With r²SCAN+rVV10, we obtain for monoclinic KTlMgBr4 [P21/m] an electron band mass of 0.73 m₀.

Calculations on rhombohedral K4PbF6 [R-3c] with r2SCAN yield a rigidity modulus of 7.7 GPa, a Young's modulus of 20.9 GPa, a negative ratio of transverse to axial strain of 0.37, a density of 3.74 g/cm^3, an incompressibility K of 25.3 GPa and a universal elastic anisotropy index of 5.5.

Calculations on monoclinic K2LaAcO4 [P2/m] with r2SCAN yield a rigidity modulus of 35.5 GPa, a Young's modulus of 90.4 GPa, a negative ratio of transverse to axial strain of 0.27, a density of 5.44 g/cm^3, an incompressibility K of 62.3 GPa and a universal elastic anisotropy index of 0.89.

Calculations on orthorhombic Mg2BiBr [Cmcm] with HSE06 yield a calculated min. direct gap of 1.72 eV, a calculated band-gap energy (incl. SOC) of 1.41 eV and a calculated direct gap Eg,dir with spin-orbit coupling included of 1.41 eV.

Calculations on Bi2NiRuO8 [Cmmm] with r²SCAN+U yield a formation enthalpy of -1.1 eV per atom.

With r2SCAN, we obtain for PdPt6Cu [Fm-3m] a DOS(EF) (with SOC) of 1.16 per eV per atom.

Calculations on monoclinic Tl2BaTiF8 [P2/m] with r2SCAN yield a hole eff. mass (b direction) of 1.2 m₀, a hole effective mass mh* at 5° to the [101] axis of 2.9 m₀ and a hole effective mass mh* at 13° to the [10−1] axis of 13 m₀.

With r2SCAN, we obtain for monoclinic Ag4P2S7 [C2/c] an EFG Vzz (P) of 2.78 ×10²¹ V/m² and a phosphorus electric field gradient (EFG) asymmetry parameter of 0.33.